Within RPBE, a (100) film of NbMo (about 8 Å thick, with Ta for the outermost Mo) is found to have a work function Φ of 3.64 eV. Within PBE+D3(BJ), gallium-site iron (site 1 of 2) in InGaSe$_{2}$ (P3m1) (1-in-8 replacement) (remark: doubtful) is found to have a substitution energy E$_{sub}$ of 1.72 eV. As measured, Al0.5In0.5N (alloy, wurtzite, P63mc) has an optical gap of 2.56 eV (film, sputtered on sapphire, degenerate n-type 10^20-10^21 cm-3, Burstein-Moss shifted). InAlN$_{2}$ (P3m1) was studied in HSE, where its calculated largest eigenvalue gap in the neighborhood of the Fermi level equals 1.364 eV and its calculated energy gap between occupied and unoccupied states equals 1.364 eV. Rb$_{2}$Au$_{2}$IBr$_{5}$ (P1) was studied in GGA-PBEsol, where its speed of sound (longitudinal, polycrystalline) equals 1.987 km/s, its isotropic aggregate V$_{S}$ equals 0.956 km/s and its Debye temperature derived from elastic moduli equals 99.28 K.